Computed values

ZnAgZrC₂ (I4̄m2)
functional: MACE-MPA-0 (machine-learned potential)
lowest zone-center optical phonon frequency (negative if imaginary): 56.58 1/cm

MoWO₆ (P4mm), biaxially strained by -0.5% in the (001) plane
functional: PBE
lowest zone-center optical phonon frequency (negative if imaginary): -357.5 1/cm

CoHfSi (F4̄3m)
functional: MACE-MPA-0 (machine-learned potential)
lowest zone-center optical phonon frequency (negative if imaginary): 197.2 1/cm

GaInPAs (P3m1), at 2 GPa
functional: PBEsol
lowest zone-center optical phonon frequency (negative if imaginary): 43.70 1/cm

Zn₃SeTe₂ (Imm2)
functional: PET-OMat-S (machine-learned potential)
lowest zone-center optical phonon frequency (negative if imaginary): 49.70 1/cm

zinc metastannate (R32)
functional: SevenNet-l3i5 (machine-learned potential)
lowest zone-center optical phonon frequency (negative if imaginary): 80.31 1/cm

GaIn₃Se₄ (I4̄2m)
functional: LDA
lowest zone-center optical phonon frequency (negative if imaginary): -34.20 1/cm

Zr₂CTe (P6₃/mmc)
functional: PBEsol
lowest zone-center optical phonon frequency (negative if imaginary): 93.13 1/cm

CrLu₂CaO₆ (R3̄)
functional: MACE-MPA-0 (machine-learned potential)
lowest zone-center optical phonon frequency (negative if imaginary): 122.8 1/cm

SnTlCd₂Ti₁₂ (P6̄m2)
functional: PBEsol
lowest zone-center optical phonon frequency (negative if imaginary): 70.77 1/cm

Ni₂CoFe (P3̄m1)
functional: EAM (force field)
lowest zone-center optical phonon frequency (negative if imaginary): 91.41 1/cm

InLiPCl (R3m)
functional: CHGNet 0.3.0+D3(BJ) (machine-learned potential)
lowest zone-center optical phonon frequency (negative if imaginary): 59.45 1/cm

beta-tellurium trioxide
functional: PET-MAD-S 1.6 (machine-learned potential)
lowest zone-center optical phonon frequency (negative if imaginary): 224.7 1/cm

LiPbN (P42/mmc), at 6 GPa
functional: PBE
lowest zone-center optical phonon frequency (negative if imaginary): -78.21 1/cm

WP (P-6m2)
functional: MACE-MPA-0 (machine-learned potential)
lowest zone-center optical phonon frequency (negative if imaginary): 290.2 1/cm

CuMgO₂ (P6̄m2)
functional: PBE
lowest zone-center optical phonon frequency (negative if imaginary): 204.8 1/cm